Simulation summary

r²SCAN predicts that In₄BSb₅ (space group R3m, #160) (remark: without LO-TO splitting) has an ω_max(Γ) of 519 cm⁻¹.

r²SCAN gives CoPd₇ (space group Fm3̄m, #225) (remark: doubtful) a total magnetic moment per atom of 0.57 μB per atom.

r²SCAN gives Ag2Al2SSe3 (space group C2) (+3.6% uniaxial strain along [100]) a calculated E_g of 1.89 eV.

RPA@r2SCAN predicts that Hf₂SiC (space group P6₃/mmc, #194) has an E_form of -0.80 eV/atom.

r²SCAN predicts that RbKCaSnO4 (space group P2/m) (-1.5% biaxial strain in the (001) plane) has a static dielectric constant ε_0 of 10.0.

rSCAN predicts that Ba₂AsCl (space group R3̄m, #166) (remark: doubtful) has a directionally averaged hole effective mass (harmonic mean) of 1.489 m0.

r2SCAN+D3(BJ) predicts that BSeCl (space group Amm2, #38) (+1% [010] uniaxial strain) (remark: without LO-TO splitting) has an ω_max(Γ) of 990 cm⁻¹.

r²SCAN predicts that Zr3AgZn2 (space group P4/mmm) (-0.8% biaxial strain in the (001) plane) has a volume per atom of 18.9 Å^3/atom.

In the lab, unstrained MoIr (Pmma) shows a band gap of 0 eV (a metal, no gap). PBEsol predicts that B19 MoIr (space group Pmma, #51) ((001) biaxial strain, ε = +2%) has a calculated E_g of 0.00 eV.

LDA predicts that Nb₄Rh₄Sn₃Sb (space group P4̄3m, #215) ((111) biaxial strain, ε = -0.5%) has a calculated E_g of 0.00 eV.

r²SCAN predicts that YPdZnGa₂ (space group I4̄m2, #119) has a ρλ along the c-axis of 9.830 10⁻¹⁶ Ω m².

HSE06 predicts that CoNiAgCu (space group Pmm2) has a calculated E_g of 0.00 eV.

optB88-vdW predicts that Pb₅Sn₃ (space group R3m, #160) has an E_form of 0.21 eV/atom.

PBEsol gives BaPtAs (space group P6̄m2, #187) a volume per atom of 25.2 Å^3/atom.

HSE06 gives CuAgZnGeS4 (space group I-4) (+2.25% shear strain between [110] and [001]) a calculated E_g of 1.60 eV.

LAK gives ZrVNb₂N₄ (space group Pmm2, #25) a density of states within about 0.2 eV of the Fermi energy of 0.448 states/eV per atom.

r2SCAN+rVV10 gives antiferrodistortive SrTiO₃ (+2.4% [110]/[001] shear strain) a total energy per atom referenced to zero strain of 2.306 meV per atom and a shear stress τ of 2.708 GPa.

PET-OMat-S (machine-learned potential) gives Ta₃CrRu₄ (space group Im3̄m, #229) a bulk modulus of 226 GPa.

HSE06 predicts that Ag₂Ga₂S₃Te (space group C2, #5) ((010) biaxial strain, ε = -1.5%) has a lowest optical-branch frequency at the BZ center (negative for an imaginary mode) of 33.02 cm⁻¹.

optB88-vdW predicts that Sr₅OSe₄ (space group I4/mmm, #139) (at p = 1 GPa) has a volume per atom of 27.9 Å^3/atom.

HSE06 gives Ta₃Nb₃As₃Sb₂P (space group C2, #5) ((001) biaxial strain, ε = -1.5%) a total energy per atom referenced to zero strain of 10.69 meV per atom and a mean biaxial stress (tension positive) of -6.497 GPa.

r²SCAN gives KGeO₆I (space group P312, #149) (+1.2% [11̄00] uniaxial strain) (remark: without LO-TO splitting) an ω_max(Γ) of 716 cm⁻¹.

r²SCAN predicts that PtGe₂ (space group Pnnm, #58) has a density of states within about 0.2 eV of the Fermi energy of 0.352 states/eV per atom, a Drude plasma energy ħω_p averaged over directions of 4.423 eV and a ρ_0λ averaged over transport directions of 16.26 10⁻¹⁶ Ω m².

PBEsol predicts that CdIn2PbO6 (space group R-3) has a lowest optical-branch frequency at the BZ center (negative for an imaginary mode) of 81.87 cm⁻¹.